First-principles data

Compound, Space group, Method, ε′(633 nm), Im(ε) at 633 nm
Zr2WZn, P4/mmm, r2SCAN meta-GGA, 4.4, 16
Pd5SbTe, P4/mmm, r2SCAN meta-GGA, -5.8, 11
AuCu3-type PuPd3, -, r2SCAN meta-GGA, 20, 9.3
Sc2IrPd3Sn4, P-4m2, r2SCAN meta-GGA, -4.3, 20
Ga5Ge, Cmmm, r2SCAN meta-GGA, -57, 29
Zr6RhBi, Pm-3, r2SCAN meta-GGA, -16, 27
YNi3B, Imma, r2SCAN meta-GGA, -8.2, 20
Y5Ge6, Cmmm, r2SCAN meta-GGA, 3.0, 15